| Crystal | System | Functional | Remark | Result |
|---|---|---|---|---|
| non-crystalline SiCN hydrogenated to 39 at.% H (cell formula Si₃₆N₂₂C₂₈H₅₄) | one H2O molecule, most favorable site in one cell, center to nearest glass atom 2.17 Å before insertion, shortest contact after insertion 1.88 Å for H–N, no thermal motion | r2SCAN+rVV10 | the glass is a bond-switching model; for the intact gas, which may also react with the glass | harmonic wavenumber ν̃ of the 7th highest guest mode in a rigid glass matrix 180 cm⁻¹; harmonic wavenumber ν̃ of the 8th highest guest mode in a rigid glass matrix 140 cm⁻¹; harmonic wavenumber ν̃ of the 9th highest guest mode in a rigid glass matrix 120 cm⁻¹ |
| monoclinic HfO₂(001) hydroxylated to 7.6 bridged OH groups/nm² | surface O atom (bonded to H and 2 Hf, and to Hf of the adsorbate; level with the adsorbate-free surface's top heavy atom) beside the adsorbed product of the step O-H* + Hf(NEtMe)4 → O-Hf(NEtMe)3* + HNEtMe, adsorbate coverage of 0.95 per nm² | r2SCAN+rVV10 | the product may have lower forms | d(O–H) 0.96 Å; d_min(O–Hf) 2.18 Å; d_max(O–Hf) 2.32 Å; length of the O-Hf bond to the adsorbed species 2.20 Å |
| polar orthorhombic ZrO₂ (S.G. 29, Pca21), 6.25% O site vacancies, uncompensated | σ = 0, Zr₃₂O₆₀ simulation cell, monodomain, direction 1 = longest axis, direction 3 = +P defined from the fluorite structure | PBEsol | not checked against measurements | stiffness tensor element c11 350 GPa; stiffness tensor element c22 340 GPa; stiffness tensor element c33 278 GPa; stiffness tensor element c23 108 GPa; stiffness tensor element c13 107 GPa; stiffness tensor element c12 149 GPa |
| non-crystalline AlOF | reaction Al(py)* + 3 F* → Al vacancy + AlF3(py)(g) (py = pyridine) at a top Al atom (originally bonded to 4 F and 2 O), rebuilt surface, 1.39 nm² simulation cell | HSE06-D3(BJ)//r2SCAN+rVV10 | not checked against measurements; a state may be metastable; one site of one small amorphous model | desorption energy (E_des) of the etch product 4.75 eV |
| the gas-phase dissociative electron attachment e⁻ + ZrCp(NH2)2 → Zr(NH2)2⁻ + Cp | - | ωB97M-V//ωB97X-D3(BJ) | not checked against measurements | Eth (thermochemical, 0 K) 4.11 eV |
| gaseous Mn(CO)3 | name: tricarbonylmanganese | B2GP-PLYP-D3(BJ)//ωB97X-D3(BJ) | the doublet is spin-contaminated, so the true gap may differ much; spin-contaminated | doublet–quartet electronic energy gap (ED − EQ) 0.50 eV |
| the product complex of the gas-phase silylation TiF4 + SiH2Cl2 → Ti(SiHCl2)F3 + HF | singlet | ωB97X-D3(BJ) | - | entropy difference ΔS vs. free reactants (298 K, 1 bar) -130.5 J/(mol K); overall charge on the first reactant's atoms by Hirshfeld (stockholder) partitioning -0.17 e |
| breaking of the silicon–silicon bond in SiH₂(OH)-Si(SiH₃)₂GeH₃ (a molecular model of SiGe) by the OH⁻ ion in water | 3 additional explicit H₂O, etchant at 1 mol L⁻¹, associative reaction path | ωB97M-V/SMD//B3LYP-D4 | this method missed its lab check; the change with temperature is unreliable | largest free energy barrier at 80 °C measured from the reactants or any preceding minimum 56.9 kJ/mol; log10 k (Eyring, per bond, k in s⁻¹, 80 °C, 1 M etchant) 4.4 |
| clean Ru(0001) | bis(ethylcyclopentadienyl)ruthenium adsorbed on a full inhibitor layer of pivalic acid (bound by tBuCOOH → C5H9O2* + ½ H2; 3.8 per nm²), less one molecule per cell,, 1.57 nm² supercell | transition-state theory on r2SCAN+rVV10 | not checked against measurements; the inhibitors move aside, over an unknown barrier; with estimated vibrations | log10[k_des,mol (s⁻¹)] at 150 °C 11.8 |
| gaseous Hf(NMe2)3(NEtMe) | name: tris(dimethylamido)(ethylmethylamido)hafnium | ωB97M-V//ωB97X-D3(BJ) | not checked against measurements | IP_vert 7.52 eV; adiabatic ionization energy (AIE) 6.92 eV |
| baddeleyite (O₂Zr) | Hg replacing Zr (Hg_Zr), net magnetization 0 μB (q = 0), 1 μB (q = -1), metastable geometry for q = 0 | HISS | a lower electronic state was found; one charge is never the lowest (negative U); such values missed their lab check | free-to-bound emission linewidth at 0 K (electron capture in charge state 0) 0.55 eV |
| the reaction SiClN(CH3)2* → N(CH3)2* + SiCl* on Si-terminated IrSi(011) (axes b < a < c) | - | harmonic transition-state theory on rev-vdW-DF2 | this method missed its lab check on barriers | 200 °C forward rate constant, log10(k/s⁻¹) 6.0; 300 °C forward rate constant, log10(k/s⁻¹) 7.4; 400 °C forward rate constant, log10(k/s⁻¹) 8.3; common logarithm of the rate constant of the back reaction in s⁻¹ per site, at 300 °C and unit coverages 11.2 |
| Si(001)-(2×1) surface terminated with hydrogen except at the reaction site | band of the Ge-H stretch of GeH bonded to Ge and two Si (one mode per cell) at the reacting site after the step NH3(g) → NH2* + H* (at the two atoms of one dimer (bare Ge and bare Ge)), cell area 2.4 nm² | r2SCAN+rVV10 | the product may have lower forms | harmonic wavenumber 2074 cm⁻¹; anharmonic wavenumber estimated from a Morse potential 1994 cm⁻¹; harmonic freq. (deuterated, H → D) 1477 cm⁻¹ |
| V_N near the interface of coherently strained Al₀.₂₅Ga₀.₇₅N on GaN(0001) | 3.6-Å depth in GaN relative to interface 2, (0001̄) (N-polar) GaN face adjoining Al₀.₂₅Ga₀.₇₅N, bonded to 4 Ga atoms | r2SCAN | one site in one model; shallow levels aren't counted | stable charge state across the GaN band gap 1 e |
| hydroxylated rutile SnO₂(110) with 4.7 terminal and 4.7 bridging OH groups per nm² | reaction O-H* + O-GaMe2* → (O)2GaMe* + CH4 (later ligand exchange; following O-H* + GaMe3 → O-GaMe2* + CH4; the grafted Ga is bonded to one O and one OH of the surface), 1.29 nm² surface cell | r2SCAN+rVV10 | other bonds change too; sensitive to the slab's thickness | ΔE_ZPE of activation -0.11 eV; zero-point energy correction to the reaction energy to the separated products -0.06 eV |
| amorphous SiO2 with 4.1 OH per nm² | (2,4-dimethylpentadienyl)(ethylcyclopentadienyl)ruthenium adsorbed on a full inhibitor layer of acetic acid (bound by AcOH + OH* → C2H3O2* + H2O; 3.4 per nm²), less one molecule per cell,, 1.45 nm² cell, gas at 10 Pa | transition-state theory on ωB97M-V//r2SCAN+rVV10 | not checked against measurements; one patch of a glass that a learned potential made; the slab has a lower form; with estimated vibrations | log10 of the fractional coverage of physisorbed or chemisorbed intact molecules in equilibrium with the gas at 250 °C, not counting reactions -7.3 |